HSE06 gives a substitutional Br dopant in Si (net charge: +2, unpaired electrons: 1) (remark: from a small supercell, whose images affect the defect strongly; rough, as an atom is too loosely held to be harmonic) a stretching force constant between Br and Si (the 3 nearest Si) of -0.5 eV/Å² and a stretching force constant between Br and Si (the 4th nearest Si) of -0.1 eV/Å².